We ran r2SCAN on the (010) surface of ZnV2O6 (Pbcn) (ending in 2 O over 4 O) and found that its E<sub>surf</sub> is 0.52 J/m2.

When MnSnBr<sub>4</sub> (C2/m) is calculated with r2SCAN+U+rVV10, the formation energy per atom is -1.00 eV per atom.

When Cl<sub>O</sub> in Y<sub>3</sub>InO<sub>6</sub> (R-3) (Wyckoff position 18f (0.03, 0.21, 0.4), at the chemical potential limit most favorable to the defect) is calculated with r2SCAN with HSE06 band edges, the formation energy with the Fermi level at midgap is 1.13 eV.

We ran r2SCAN on ScHfN<sub>2</sub> (P4/mmm) and found that its density of states at the Fermi energy including spin-orbit interaction is 0.21 per eV per atom and its atomisation energy per atom including spin-orbit effects is 7.01 eV per atom.

We ran r2SCAN with HSE06 band edges on N<sub>Al</sub> in ordered Ga<sub>0.125</sub>Al<sub>0.875</sub>N (Cm) (Wyckoff site 4b, x = 0.25, y = 0.25, z = 0.5) (remark: further charges may be stable) and found that its number of singly occupied orbitals in the +2 charge state is 0.00, its number of singly occupied orbitals in the +1 charge state is 1, its number of singly occupied orbitals in the 0 charge state is 0.00, its number of singly occupied orbitals in the -1 charge state is 1 and its number of singly occupied orbitals in the -3 charge state is 1.

We ran r2SCAN on a Ca<sub>4</sub>PdGa<sub>3</sub>(100) slab (Pmm2) (terminated by Ca<sub>2</sub>Ga<sub>2</sub> over Ca<sub>2</sub>PdGa) and found that its workfunction is 3.00 eV.

We ran r2SCAN+rVV10 on an orthorhombic perovskite cesium calcium iodide(001) slab (terminated by 2 I over I, from the bulk band edges) and found that its EA is 2.46 eV.

We ran r2SCAN on a Rh<sub>3</sub>Te<sub>2</sub>(001) slab (Cmcm) (terminated by a half-occupied layer of Te over Rh) and found that its vertical relaxation of surface tellurium (negative towards the centre of the slab) is 0.05 Å.

When Cu<sub>i</sub> in Cu<sub>2</sub>SiS<sub>3</sub> (Cmc2<sub>1</sub>) is calculated with r2SCAN with HSE06 band edges, the transition level ε(1+/1-) measured from the VBM is 1.55 eV and the transition level ε(1+/1-) measured down from the CBM is 0.84 eV.

When the (001) surface of SrNi2P2 (I4/mmm) (ending in half a plane of Sr over P) is calculated with r2SCAN, the vertical relaxation of surface strontium (negative towards the centre of the slab) is -0.36 Å.

When Be<sub>Zn</sub> in ZnBeSe<sub>2</sub> (I-42d) (optimal growth conditions for forming the defect) is calculated with r2SCAN with HSE06 band edges, the formation energy at the VBM for charge state 0 is 0.09 eV and the formation energy at the VBM for charge state -2 is 7.68 eV.

We ran r2SCAN+rVV10 with HSE06 band edges on Va<sub>Mg</sub> in ordered Mg<sub>0.5</sub>Cd<sub>0.5</sub>Se (P-4m2) and found that its zero-phonon line for electron capture in charge state -1 is 0.95 eV, its lattice reorganization energy λ (e⁻ capture, initial q = -1) is 0.55 eV, its average phonon energy for electron capture in charge state -1 is 19 meV, its HR factor S, lower limit (e⁻ capture, charge state -1) is 28.6 and its classical electron capture barrier for charge state -1 is 0.07 eV.

When a LaY<sub>2</sub>ScSe<sub>6</sub>(01-12) slab (R3) (terminated by Se over Se and Y, from the bulk band edges) is calculated with HSE06, the VBM depth below vacuum is 5.94 eV.

We ran r2SCAN with HSE06 band edges on B<sub>Ge</sub> in orthorhombic dicalcium germanide and found that its transition level ε(0/1-) measured from the VBM is 0.34 eV and its transition level ε(0/1-) measured down from the CBM is 0.40 eV.

When a hexagonal gadolinium indate(21-30) slab (terminated by a half-occupied layer of O over 0.5 In (out of GdInO), a half-occupied layer of O, GdIn<sub>0.5</sub>O<sub>2</sub> (out of GdInO<sub>3</sub>) and GdInO<sub>3</sub>, from the bulk band edges) is calculated with HSE06, the VBM depth below vacuum is 6.44 eV.

We ran r2SCAN+rVV10 with HSE06 band edges on Zr<sub>Ge</sub> in alpha-germanium monotelluride (R3m) (optimal growth conditions for forming the defect) (remark: further charges may be stable) and found that its formation energy at the VBM for charge state +2 is 1.27 eV and its formation energy at the VBM for charge state +1 is 1.80 eV.